formula & case & method & result \\
\hline
otherwise clean (110) surface of GaAs subjected to +3.0% strain in the surface plane & reaction H* + H* → H2(g) (recombinative desorption) at two bonded surface atoms (Ga-H and As-H), cell cross-section 1.44 nm² parallel to the surface & r²SCAN+rVV10 & transition-state interatomic distance of the H–H bond made in the reaction 1.14 Å; d(Ga–H) at the TS (bond cleaved) 1.68 Å; d(As–H) at the TS (bond cleaved) 1.83 Å; lower bound on the imaginary frequency of the transition state 1086 1/cm \\
α-cristobalite SiO2(101) slab with 4.9 single Si–OH groups per square nanometer of surface & reaction O-H* + O-SiH3* → (O)2SiH2* + H2 (later ligand exchange; following O-H* + SiH3(NiPr2) → O-SiH3* + HNiPr2; the grafted Si is bonded to one O of the surface), calculated in a cell of 1.63 square nanometers & r²SCAN+rVV10 & H···H distance at the TS (bond formation) 1.12 Å; TS bond length of the new Si-O bond 1.92 Å; TS bond length of the scissile O-H bond 1.14 Å; TS bond length of the scissile Si-H bond 1.65 Å; lower bound on the imaginary frequency of the transition state 1180 1/cm \\
H/InN(0001) & reaction GeH4(g) + H* → GeH3* + H2(g) (exchange with a surface group; the molecule's H atom bonds to the surface group's H atom, and the rest of the molecule stays on the surface) at a surface In atom, θ_H = 0.75 ML, cell area 1.30 nm² & r²SCAN+rVV10 & transition-state interatomic distance of the H–H bond made in the reaction 1.07 Å; d(Ge–H) at the TS (bond cleaved) 1.80 Å; d(In–H) at the TS (bond cleaved) 1.89 Å; lower bound on the imaginary frequency of the transition state 738 1/cm \\
clean Re(0001) & reaction H2 → H* + H* (dissociative adsorption), cell cross-section 1.05 nm² parallel to the surface & r²SCAN+rVV10 & TS bond length of the H–H bond that is cleaved 1.18 Å; lower bound on the imaginary frequency of the transition state 878 1/cm \\